Computed values

protonolysis reaction TaH$_2$(CH$_3$O)$_3$(g) + H$_2$(g) → TaH$_3$(CH$_3$O)$_2$(g) + CH$_3$OH(g) | ωB97X-D3(BJ) | Ta-H distance (new bond in the first product) 1.77 Å | Ta-H Mayer bond order (new bond in the first product) 0.97 | Hirshfeld charge on the Ta in the first product 0.59 e | H-O distance (new bond in the second product) 0.96 Å | H-O Mayer bond order (new bond in the second product) 0.98